When the (110) surface plane of FeB-type ZrSi (8.3 Å thick film) is calculated with SG4 (remark: doubtful: it includes the strain energy of another functional's geometry), the surface energy per unit area is 2.1 J m⁻².

When the (100) surface plane of Al2Ba3Ge2 [Immm, #71] (6.5 Å thick film) is calculated with r2SCAN, the surface energy per unit area is 0.8 J m⁻².

When the (10-10) surface of LaAg3Sb2 [P-3m1] (4.0 Å film) is calculated with mBEEF (remark: doubtful: it includes the strain energy of another functional's geometry), the surface energy per unit area is 0.8 J m⁻².

We ran PET-OMAD-S (machine-learned potential) on the (010) surface plane of CuPS [Pnma, #62] (7.1 Å thick film) and found that its surface energy per unit area is 0.6 J m⁻².

When the (001) surface plane of Au2NiLa [Cmcm, #63] (11.2 Å thick film) is calculated with PBEsol, the surface energy per unit area is 1.3 J m⁻².

When the (100) surface plane of Sr4Ba5 [I4/mmm, #139] (21.5 Å thick film) is calculated with GAM (remark: doubtful: it includes the strain energy of another functional's geometry), the surface energy per unit area is 0.4 J m⁻².

When the (100) surface plane of GaInSSe [Pmn21, #31] (3.9 Å thick film) is calculated with PET-MAD-S 1.6+D3(BJ) (machine-learned potential), the surface energy per unit area is 0.4 J m⁻².

When the (100) surface of V5Ru2Fe [I4/mmm] (10.3 Å film) is calculated with SevenNet-0 (machine-learned potential), the surface energy per unit area is 2.4 J m⁻².

When the (10-10) surface of Y3Au2Ag3 [P-62m] (19.1 Å film) is calculated with PBEsol, the surface energy per unit area is 1.5 J m⁻².

We ran HSEsol on the (100) surface plane of PdSr3Ba2 [Immm, #71] (6.6 Å thick film) (remark: doubtful: it includes the strain energy of another functional's geometry) and found that its surface energy per unit area is 0.5 J m⁻².

We ran vdW-DF3-opt2 on the (001) surface plane of Ir4BaSi4 [I4/m, #87] (8.2 Å thick film) (remark: doubtful: it includes the strain energy of another functional's geometry) and found that its surface energy per unit area is 1.7 J m⁻².

We ran PBEsol on the (110) surface plane of ZrSc3 [P4/mmm, #123] (11.3 Å thick film) and found that its surface energy per unit area is 1.3 J m⁻².

We ran r2SCAN+SOC on the (11-20) surface plane of MoTa2Ti6 [P-3, #147] (3.9 Å thick film) (remark: doubtful: it includes the strain energy of another functional's geometry) and found that its surface energy per unit area is 2.1 J m⁻².

We ran HSE06 on the (110) surface plane of PdLiH [P4/mmm, #123] (9.7 Å thick film) (remark: doubtful: it includes the strain energy of another functional's geometry) and found that its surface energy per unit area is 0.8 J m⁻².

When the (100) surface plane of PtNa2S2 [Cmc21, #36] (5.3 Å thick film) is calculated with r2SCAN+rVV10, the surface energy per unit area is 1.4 J m⁻².

We ran r2SCAN on the (110) surface plane of KF [Pm-3m, #221] (9.0 Å thick film) and found that its surface energy per unit area is 0.4 J m⁻².

We ran r2SCAN on the (10-10) surface of MgYAl [P-62m] (6.3 Å film) and found that its surface energy per unit area is 1.4 J m⁻².

We ran HSEsol on the (001) surface plane of Sn6Rh4La [I-42m, #121] (9.6 Å thick film) (remark: doubtful: it includes the strain energy of another functional's geometry) and found that its surface energy per unit area is 1.3 J m⁻².

We ran r2SCAN+SOC on the (11-20) surface plane of AuK2Cs3As2 [R-3m, #166] (11.9 Å thick film) (remark: doubtful: it includes the strain energy of another functional's geometry) and found that its surface energy per unit area is 0.3 J m⁻².

We ran vdW-DF2 on the (11-20) surface of Pb4SnSe4Te [R-3m] (8.7 Å film) (remark: doubtful: it includes the strain energy of another functional's geometry) and found that its surface energy per unit area is 0.3 J m⁻².

We ran HSE06 on the (010) surface plane of Al5Co4Si [C2/m, #12] (4.0 Å thick film) (remark: doubtful: it includes the strain energy of another functional's geometry) and found that its surface energy per unit area is 2.0 J m⁻².

We ran PET-OMat-S (machine-learned potential) on the (100) surface plane of Ni2PtFe [I-4m2, #119] (3.6 Å thick film) and found that its surface energy per unit area is 2.2 J m⁻².

We ran WC on the (100) surface plane of Al2Ti [Pmmn, #59] (7.7 Å thick film) (remark: doubtful: it includes the strain energy of another functional's geometry) and found that its surface energy per unit area is 1.6 J m⁻².

We ran PBEsol on the (11-20) surface plane of In3Pd4Mg2 [P-3m1, #164] (9.1 Å thick film) and found that its surface energy per unit area is 1.0 J m⁻².